With PET-OMAD-S (machine-learned potential), we obtain for bcc W (-3% biaxial strain in the (001) plane) an energy relative to the unstrained cell of 41.46 meV/atom and a mean in-plane stress, positive in tension of -14.85 GPa.